DFT results

When Al₅Ga₃N₇P (No. 156) is calculated with r²SCAN, the volume is 11.7 A^3/atom. We ran vdW-DF2 on Sn₃Cu₂Ni₂ (No. 38) and found that its calculated band-gap energy is 0.00 eV.